First-principles data

When Ti2CrPt (Fm-3m) is calculated with DFT-r2SCAN (remark: without LO-TO splitting), the highest zone-center phonon frequency is 282 cm-1.
As measured, Ir (Fm-3m) at ambient pressure has a density of 22420 kg/m³ (at STP). As measured, Ir (fcc, Fm-3m) at ambient pressure has a = 3.831 Å (293 K). We ran DFT-r2SCAN on fcc iridium (at 10 GPa) and found that its lattice constant a is 3.822 Å, its density is 22.87 g/cm³, its mean distance to the nearest neighbour is 2.702 Å, its shortest distance from Ir to its first shell of neighbours is 2.702 Å, its longest distance from Ir to its first shell of neighbours is 2.702 Å and its change in volume is -2.456 %.
We ran DFT-PBEsol on Sr2ZrTiO6 (Pmm2) and found that its volume is 13.3 Å³/atom.
We ran DFT-PBEsol on CsK2 (P63/mmc) (-1% biaxial strain in the (0001) plane) (remark: doubtful) and found that its energy relative to the unstrained cell is 0.908 meV/atom.
We ran DFT-r2SCAN on ZrTi6PtSi8 (Pm) (at 5 GPa) and found that its lattice constant a is 4.980 Å, its lattice constant b is 3.659 Å, its lattice constant c is 12.88 Å, its density is 5.645 g/cm³, its mean distance to the nearest neighbour is 2.469 Å and its shortest distance from Pt to its first shell of neighbours is 2.455 Å.
When AlB2-type niobium diboride is calculated with DFT-PBEsol, the bulk modulus is 303 GPa.
When Ru3Co2Al5 (P2/m) is calculated with DFT-PBEsol (remark: doubtful: it includes the strain energy of another functional's geometry), the formation energy is -0.61 eV/atom.
When ZnCdSSe (Pm) (-1% uniaxial strain along [010]) is calculated with DFT-PBEsol, the mean electron effective mass is 0.10 m_e.